Q: What does PET-OMAD-S (machine-learned potential) give for the titanium vanadium carbide TiVC [Cm] (remark: without LO-TO splitting)?
A: The highest zone-center phonon frequency is 700 cm⁻¹.

Task: estimate the PBEsol result for Rh2PdSb [I4/mmm].
Answer: formation energy -0.28 eV per atom